DFT results

When In2PbGeTe2 (space group Cm) is calculated with vdW-DF3-opt1 (remark: doubtful: it includes the strain energy of another functional's geometry), the enthalpy of mixing ΔH_mix from the R-3m end members InGeTe and InPbTe is -0.536 meV atom⁻¹.
We ran vdW-DF3-opt1 on In4Pb3GeTe4 (space group Pm) (remark: doubtful: it includes the strain energy of another functional's geometry) and found that its enthalpy of mixing ΔH_mix from the R-3m end members InGeTe and InPbTe is 3.569 meV atom⁻¹.